AgAu2 (Immm), dilute Y solute
functional: r2SCAN
solution energy of Y on the Ag site: -2.24 eV
ΔH$_{sol}$(Y on Ag site) at saturation: 0.69 eV
Y_Ag defect relaxation volume ΔV$_{rel}$: 9.1 Å3
E$_b$(Y_Ag–vacancy): 0.28 eV